Simulation summary

formula	space group	case	method	result	experimental value
monoclinic GaAl$_{5}$	C2/m, No. 12	(100) facet, 18.1 Å thin film	PBE+rVV10L	calculated VBM–CBM gap 0.00 eV	-
monoclinic RbGeCl$_{3}$ (rubidium germanium trichloride)	P2$_{1}$/m, No. 11	(100) facet, 16.4 Å thin film	HSE06@PBE	VBM depth below vacuum 6.46 eV	-
zinc blende gallium mononitride	F$\bar{4}$3m, No. 216	(110) facet, 9.6 Å thin film	PBEsol+D3(BJ)	VBM depth below vacuum 5.87 eV	GaN (P63mc): ionisation energy 7.5 eV (p-type; sum of electron affinity and band gap)
monoclinic ordered YSc$_{1.5}$In$_{0.5}$N$_{3}$	C2/m, No. 12	-	PET-OMat-S (machine-learned potential)	compression modulus 171 GPa	-
monoclinic ordered GeSb$_{2}$Se$_{1.5}$Te$_{2.5}$	Pm, No. 6	Bi-on-Sb substitution (site 4 of 4), site fraction 1/8	r2SCAN+rVV10	calculated largest spacing between adjacent energy levels near the Fermi level 0.220 eV; calculated gap between the highest occupied and lowest unoccupied levels 0.220 eV	-
TiGaCl$_{6}$	-	two-dimensional structure	PBEsol	highest spin moment of any atom 0.708 Bohr magnetons	-
monoclinic ordered InTe$_{0.5}$Se$_{0.5}$	C2/m, No. 12	two-dimensional structure, 1-layer	rev-vdW-DF2	CBM depth below vacuum 4.07 eV	-
L10 NiZn	P4/mmm, No. 123	-	WC	formation energy -0.28 eV/atom	-